Compound  Space group  Method  Volume [Å³/atom]
CaTlPbBi intermetallic  Pmmm, No. 47  r2SCAN+rVV10  29.3
scandium boride (Sc3B4)  Immm, No. 71  DFT (r2SCAN)  12.0